Simulation summary

| Crystal | Space group | System | Theory | Remark | Result |
|---|---|---|---|---|---|
| stannite-type Cu2ZnSnSe4 | - | tin-site antimony, 1 in 4 | r²SCAN | - | theoretical electronic gap between occupied and empty levels 0.000 eV |
| Ag1 Co1 F4(010) | Cmmm, orthorhombic | 3.6 Å film | HSE | not the ground state | E_vac − E_VBM 8.50 eV |
| MgMnTeO6 | P312 | neutral Te interstitial, 27-atom cell | HSE | not the ground state | theoretical largest energy gap near the Fermi level 0.603 eV; theoretical electronic gap between occupied and empty levels 0.552 eV; total magnetization of the cell 7 Bohr magnetons; maximum local spin moment 2.554 Bohr magnetons |
| Cl2 Cs1 F1 Hg1(010) | P21/m, monoclinic | 6.7 Å film | GGA-PBEsol | doubtful: the cells may differ in a second way, such as a distortion that only some of them made, so their differences needn't come from the stated change | conduction band minimum below the vacuum level 3.26 eV |
| Mg4Pd3 | R-3 | neutral Pd-on-Mg antisite (next to 7 Mg and 7 Pd), 28-atom cell, Mg-rich | SOGGA | - | energy of formation 1.73 eV |
| C8 Ge1 Mg8 N15 | R3m, rhombohedral | close pair | r²SCAN | - | total magnetization of the cell 2 Bohr magnetons; maximum local spin moment 0.228 Bohr magnetons; energy of the pair relative to the two isolated defects -2.682 eV |
| Co1 P1 Te1 | P213, cubic | - | PET-OMat-S (machine-learned potential) | - | Voigt–Reuss–Hill shear modulus 83.24 GPa; VRH-averaged elastic modulus E 203.8 GPa; c11 260.9 GPa; c12 54.21 GPa; c44 72.00 GPa; Poisson's ratio (Hill) 0.224 |
| Al1 Au2 B4 Si1 V8 | Imm2, orthorhombic | - | r²SCAN | - | theoretical density 7.524 g/cm^3; average nearest-neighbor distance 2.225 angstrom; lattice parameter a 2.965 angstrom; length of lattice vector b 26.14 angstrom; lattice parameter c 5.126 angstrom; avg. distance from Al to its 12 NNs 2.803 angstrom |
| Ag6 Pd7(10-11) | R-3m, rhombohedral | 13.3 Å film | HSE12s | - | density of states within about 0.2 eV of the Fermi energy 0.399 states/eV per atom |
| Al3 Ga2 In2 N7 | Cm, monoclinic | - | HSE | - | lattice parameter a 23.17 angstrom; length of lattice vector b 3.228 angstrom; lattice parameter c 4.579 angstrom |
| Ru3 V2 | I4/mmm, tetragonal | vanadium-site titanium, 1 in 10 | r²SCAN+rVV10 | - | ΔE_sub -0.76 eV |
| Cu1 Pd3 Zn2 | P4/mmm, tetragonal | neutral missing palladium atom (next to 4 Cu, 6 Pd and 4 Zn), 24-atom cell, from the pure elements | r²SCAN | - | energy of formation 1.53 eV |
| C2 Mg1 O4 | P21/c, monoclinic | magnesium-site calcium, 1 in 4 | SCAN+rVV10 | - | theoretical largest energy gap near the Fermi level 3.964 eV; theoretical electronic gap between occupied and empty levels 3.964 eV |
| Gd5 Sb3 | P63/mcm, hexagonal | neutral antimony interstitial, 32-atom cell | r²SCAN | - | density of states within about 0.4 eV of the Fermi energy 0.535 states/eV per atom; degree of spin polarisation around EF 0.84 %; maximum local spin moment 7.750 Bohr magnetons |
| La1 Si1 Zr1(100) | P4/nmm, tetragonal | 4.3 Å film | GGA-PBEsol | - | density of states within about 0.2 eV of the Fermi energy 1.539 states/eV per atom |
| Ag2 Ge1 S2 Te1 | Imm2, orthorhombic | silver-site cadmium, 10% Cd | HSE | - | theoretical largest energy gap near the Fermi level 0.761 eV; theoretical electronic gap between occupied and empty levels 0.000 eV |
| Al2 In3 N6 Sc1 | P31m, trigonal | - | PET-MAD-S 1.6 (machine-learned potential) | - | V/N 13.5 A^3/atom |
| Al1 As4 Ga6 Sb3 | P1, triclinic | neutral gallium on the arsenic site (site 3 of 4), 28-atom cell | r²SCAN+D3(BJ)-ATM | - | theoretical largest energy gap near the Fermi level 0.622 eV; theoretical electronic gap between occupied and empty levels 0.000 eV |
| Ca1 Ga4 Pd2 Ru1 | R-3m, rhombohedral | calcium-site strontium, 1 in 4 | r²SCAN | - | density of states within about 0.4 eV of the Fermi energy 0.387 states/eV per atom |
| Ge1 Sc2 Te4 | C2/m, monoclinic | germanium-site aluminum, 1 in 5 | HSE | - | theoretical largest energy gap near the Fermi level 0.944 eV; theoretical electronic gap between occupied and empty levels 0.000 eV |
| Cu2 S3 Zr1(100) | C2/m, monoclinic | 9.1 Å film | GGA-PBEsol | - | E_surf 0.39 J/m² |
| Fe2 Pt1 | - | film, in (001) orientation,, about 11 Å thick | GGA-PBEsol | - | density of states within about 0.2 eV of the Fermi energy 1.078 states/eV per atom; degree of spin polarisation around EF -46.79 %; maximum local spin moment 2.925 Bohr magnetons |
| ordered Hf0.2Ti0.8N | I4/mmm, tetragonal | hafnium-site zirconium, 1 in 5 | MACE-MPA-0 (machine-learned potential) | - | ΔE_sub 0.46 eV |
| CaNi2Ga2 | P4/nmm | - | HSE | doubtful: it includes the strain energy of another functional's geometry | formation energy -0.44 eV/atom |